Relaxed structures from a DFT study of HNMe2 adsorbed on amorphous Si3N4 with 4.3 F and 4.3 NH per nm²

They can include metastable forms and reference structures, such as a clean host or a free molecule. Learned potentials proposed many of the starting structures, and made any amorphous part.

A slab (C2F5H25N42Si31), relaxed in r2SCAN+rVV10 with the first 39 atoms held:
105
Lattice="10.7284 0 0 0.5929 10.8538 0 0 0 30" pbc="T T F"
H 2.188 4.547 5
H 5.754 2.33 5.18
H 10.494 4.261 5.169
H 3.997 7.335 5.398
H 6.981 8.052 5.417
H 3.483 2.948 5.589
H 6.258 10.457 5.727
H 5.228 4.859 5.786
Si 1.007 4.577 5.898
H 1.956 8.568 6.009
H 10.335 1.802 6.179
N 3.734 6.919 6.282
Si 5.192 1.868 6.478
N 3.711 2.662 6.536
N 8.811 6.255 6.483
H 2.967 10.382 6.474
N 5.474 0.144 6.553
H 8.732 0.884 6.606
H 11.187 8.916 6.608
N 0.959 6.191 6.706
Si 7.428 7.49 6.714
N 8.138 0.096 6.828
Si 4.791 5.75 6.882
Si 2.231 7.385 6.867
N 10.335 8.554 7.019
N 1.193 3.546 7.276
Si 10.277 6.88 7.401
N 3.258 10.443 7.433
Si 10.619 2.415 7.501
N 6.178 6.616 7.522
Si 6.697 0.455 7.707
N 6.376 2.136 7.84
Si 2.889 3.427 7.774
Si 9.291 9.658 7.783
Si 8.696 4.95 7.914
N 7.897 8.588 7.904
N 9.094 3.269 7.985
N 3.942 4.813 8.137
N 2.371 7.853 8.543
Si 2.255 0.803 8.609
N 0.536 1.136 8.576
Si 3.465 9.27 8.649
Si 7.492 3.036 8.816
N 9.789 5.967 8.791
N 7.27 4.746 8.887
N 3.08 2.273 8.998
N 4.972 8.645 9.007
Si 6.624 8.929 9.014
Si 6.409 6.203 9.213
N 7.12 10.534 9.347
N 9.687 10.466 9.32
Si 3.918 5.094 9.827
N 3.394 10.579 9.803
Si 10.569 0.204 9.937
Si 1.97 7.102 10.118
N 6.992 7.618 10.105
N 5.003 6.287 10.237
N 2.299 5.352 10.291
N 7.772 2.446 10.417
Si 10.027 5.761 10.454
Si 8.449 10.293 10.499
Si 3.641 2.455 10.626
N 4.641 3.796 10.642
Si 4.721 7.955 10.636
N 11.108 7.056 10.744
N 10.49 4.115 10.824
N 1.012 9.681 10.763
N 3.051 8.005 11.144
N 4.718 1.252 11.205
Si 9.414 2.751 11.214
N 10.453 1.363 11.259
Si 1.423 4.252 11.336
N 8.962 8.835 11.349
Si 4.289 10.715 11.275
Si 10.65 8.567 11.448
Si 6.432 1.714 11.453
N 8.701 6.018 11.516
Si 7.925 7.506 11.506
N 2.192 2.717 11.562
H 4.982 4.084 11.552
N 5.186 9.289 11.692
N 7.266 0.286 11.864
H 6.135 9.519 11.964
Si 1.243 1.409 12.202
Si 2.184 9.246 12.173
N 2.294 0.028 12.335
H 8.591 5.371 12.285
F 6.318 2.708 12.695
F 8.958 3.047 12.716
H 7.697 0.132 12.765
F 1.385 4.935 12.786
F 7.045 7.569 12.839
N 0.723 8.717 12.964
H 3.469 6.657 13.2
H 4.23 8.9 13.457
F 0.771 1.805 13.666
H 0.71 8.008 13.682
N 3.291 8.668 13.797
C 3.287 7.225 14.108
H 2.315 6.932 14.504
H 3.115 10.516 14.784
H 4.051 6.994 14.853
C 3.012 9.459 15.013
H 1.99 9.267 15.334
H 3.699 9.177 15.814

A slab (C2F5H25N42Si31), relaxed in r2SCAN+rVV10 with the first 39 atoms held:
105
Lattice="10.7284 0 0 0.5929 10.8538 0 0 0 30" pbc="T T F"
H 2.188 4.547 5
H 5.754 2.33 5.18
H 10.494 4.261 5.169
H 3.997 7.335 5.398
H 6.981 8.052 5.417
H 3.483 2.948 5.589
H 6.258 10.457 5.727
H 5.228 4.859 5.786
Si 1.007 4.577 5.898
H 1.956 8.568 6.009
H 10.335 1.802 6.179
N 3.734 6.919 6.282
Si 5.192 1.868 6.478
N 3.711 2.662 6.536
N 8.811 6.255 6.483
H 2.967 10.382 6.474
N 5.474 0.144 6.553
H 8.732 0.884 6.606
H 11.187 8.916 6.608
N 0.959 6.191 6.706
Si 7.428 7.49 6.714
N 8.138 0.096 6.828
Si 4.791 5.75 6.882
Si 2.231 7.385 6.867
N 10.335 8.554 7.019
N 1.193 3.546 7.276
Si 10.277 6.88 7.401
N 3.258 10.443 7.433
Si 10.619 2.415 7.501
N 6.178 6.616 7.522
Si 6.697 0.455 7.707
N 6.376 2.136 7.84
Si 2.889 3.427 7.774
Si 9.291 9.658 7.783
Si 8.696 4.95 7.914
N 7.897 8.588 7.904
N 9.094 3.269 7.985
N 3.942 4.813 8.137
N 2.371 7.853 8.543
Si 2.267 0.798 8.619
N 0.541 1.138 8.562
Si 3.485 9.261 8.635
Si 7.495 3.034 8.818
N 9.794 5.961 8.792
N 7.268 4.742 8.88
N 3.083 2.27 9.005
N 4.979 8.633 9.021
Si 6.637 8.921 9.035
Si 6.419 6.199 9.209
N 7.101 10.533 9.347
N 9.639 10.504 9.315
Si 3.929 5.091 9.827
N 3.428 10.562 9.81
Si 10.518 0.253 9.889
Si 1.964 7.066 10.106
N 7.048 7.583 10.073
N 5.01 6.288 10.24
N 2.302 5.336 10.282
N 7.792 2.469 10.423
Si 10.024 5.75 10.457
Si 8.418 10.319 10.529
Si 3.663 2.453 10.633
N 4.648 3.8 10.642
Si 4.698 7.941 10.636
N 0.961 9.681 10.621
N 11.108 7.047 10.746
N 10.503 4.108 10.822
N 3.031 7.995 11.143
N 4.751 1.268 11.22
Si 9.423 2.749 11.217
N 10.473 1.356 11.255
Si 1.433 4.242 11.343
Si 4.379 10.708 11.268
Si 10.644 8.559 11.429
N 8.968 8.839 11.362
Si 6.479 1.719 11.491
H 5.007 4.083 11.546
N 8.713 6.017 11.532
Si 7.926 7.505 11.5
N 2.209 2.707 11.572
N 5.263 9.273 11.611
N 7.337 0.332 11.896
Si 2.137 9.361 11.851
Si 1.27 1.395 12.201
H 8.61 5.38 12.309
N 2.926 10.844 12.311
H 5.684 9.176 12.523
F 6.331 2.751 12.698
F 8.989 3.054 12.723
H 7.777 0.106 12.833
F 1.399 4.932 12.784
F 7.029 7.549 12.825
N 0.865 8.782 12.881
H 0.993 8.05 13.568
F 0.778 1.75 13.667
H 10.2 10.493 14.057
H 8.954 8.552 14.341
N 9.231 10.627 14.332
H 8.977 1.802 14.72
C 8.758 9.412 14.981
H 7.678 9.476 15.136
C 8.522 0.94 15.202
H 7.465 1.159 15.373
H 9.231 9.24 15.958
H 9 0.785 16.179
